DFT results

Crystal; Space group; Method; Result
Ca2ThS4; Cmmm; r2SCAN+D3(BJ)-ATM; static permittivity 10.9
monoclinic Sr4ZnCdP2As2; Pm; PBEsol; energy of formation -0.87 eV per atom